Simulation summary

Calculations on BaCaTiRuO6 [Pmmm] with r2SCAN meta-GGA yield an enthalpy of formation of -2.7 eV per atom.